[vdW-DF3-opt1] CaCuBi (space group P-62m), (10-10) surface, 18.6 Å film (remark: doubtful): work function = 2.70 eV
[optB86b-vdW] BaCaZn (space group I4mm), (110) surface, 13.6 Å film: work function = 2.81 eV
[HSE06] (10-10)-oriented ordered SrNi2Ge0.5Si0.5 surface (space group No. 164), 10.5 Å film: work function = 3.26 eV
[HSE06] CuPt2Si2Sr, (10-10)-cut slab, about 11 Å thick (on the ordered crystal's own axes): work function = 4.55 eV